Simulation summary

* C5Sn4W (P3m1): r2SCAN meta-GGA E_f 0.78 eV atom⁻¹
* BrCl5In2V (I4mm): DFT (PBEsol) E_f -1.03 eV atom⁻¹
* Ag2Cu3 (R-3m): r2SCAN meta-GGA E_f 0.12 eV atom⁻¹
* Co6TaTi (I4mm): vdW-DF (remark: doubtful: it includes the strain energy of another functional's geometry) E_f -0.17 eV atom⁻¹
* CoFe4Sn4 (I4/m): DFT (PBEsol) E_f 0.08 eV atom⁻¹
* Ge2PbSnTi4 (P2/m): DFT-LDA E_f -0.32 eV atom⁻¹
* Lu3Ru2Zn4 (C2/m): optB88-vdW E_f -0.37 eV atom⁻¹
* AsGa4PSb2 (Amm2): TM (remark: doubtful: the cell isn't fully relaxed) E_f -0.16 eV atom⁻¹
* Au4HgZn3Zr8 (Immm): r2SCAN meta-GGA E_f -0.39 eV atom⁻¹
* TaPt4S7Se3 (P3m1): vdW-DF (remark: doubtful: it includes the strain energy of another functional's geometry) E_f -0.43 eV atom⁻¹
* K2CaI4 (I4/mmm): PET-MAD-S 1.6+D3(BJ) (machine-learned potential) E_f -1.93 eV atom⁻¹
* Co2PdSe4 (P1), P1 order: r2SCAN meta-GGA E_f -0.28 eV atom⁻¹